{"formula": "TaF5 adsorbed on Si-terminated TaSi2(10-12) precovered with 6.5 CH3 per nm²", "case": "1.53 nm² cell", "xc": "r2SCAN+rVV10//rev-vdW-DF2", "remark": "a rough estimate, and no saddle", "adlayer penetration energy, referenced to the gas-phase molecule [eV]": 0.23}
{"formula": "adsorbed TaCl5 on the aluminum-terminated (110) surface of Al3Ta already bearing 7.2 CH3 per square nanometer", "case": "slab area 1.4 × 10⁻¹⁴ cm² per cell", "xc": "RPBE//rev-vdW-DF2", "remark": "the layer has a lower arrangement that the search missed; a rough estimate, and no saddle; the path's top lies elsewhere", "adlayer penetration energy, referenced to the gas-phase molecule [eV]": 4.18}
{"formula": "Al(CH3)3(ads) on (Al,Rh)-terminated RhAl(110) with PF3(ads) already present at 3.0 nm⁻²", "case": "slab area 1.01 × 10⁻¹⁴ cm² per cell", "xc": "optB88-vdW//rev-vdW-DF2", "remark": "a rough estimate, and no saddle", "adlayer penetration energy, referenced to the gas-phase molecule [eV]": -0.02}